- Ni2Si3Ge (Pn-3m): r2SCAN density 5.578 g/cm³, mean distance to the nearest neighbour 2.367 Å, lattice constant a 5.466 Å, mean distance from the Ni site to its 8 nearest neighbours 2.367 Å
- TiIr2 (Fd-3m): PBEsol bulk modulus 273 GPa
- Hf2TiTaO8 (C2/m): r2SCAN magnetic moment 0.08 μB/atom
- FeCo3Ni3 (I4mm): HSE06 magnetic moment 1.60 μB/atom
- MgTe2O5 (C2/c): r2SCAN hole mass (harmonic mean over directions) 3.475 m_e
- C18H10Cl2O2Se2 (P-1): HSE06+D3(BJ) calculated smallest direct gap 1.842 eV
- Ti3NbC2N2 (R3m): HSE06 volume 9.9 Å³/atom
- W4Se5Te3 (Cm), +3.6% uniaxial strain along [010]: HSE06@PBE calculated band gap 1.18 eV
- TiTeSe2 (Pm), +3.6% uniaxial strain along [100], other dimensions held: r²SCAN+D3(BJ) uniaxial stress, positive in tension 3.159 GPa
- C7H4I2O (P21): rVV10 hole mass (harmonic mean over directions) 0.985 m_e
- TaPd6Zn (P4/mmm): PBEsol density of states within about 0.2 eV of the Fermi level 0.427 states/eV per atom, shear modulus (Hill average) 79.94 GPa, Young's modulus (Hill average) 212.0 GPa, elastic constant C11 272.8 GPa, elastic constant C12 176.8 GPa, elastic constant C13 168.2 GPa
- Co5Ni3Ag2 (Amm2): PBEsol density 9.711 g/cm³, mean distance to the nearest neighbour 2.459 Å, lattice constant a 4.101 Å, lattice constant b 2.550 Å, lattice constant c 22.45 Å, mean distance from the Ag site to its 12 nearest neighbours 2.592 Å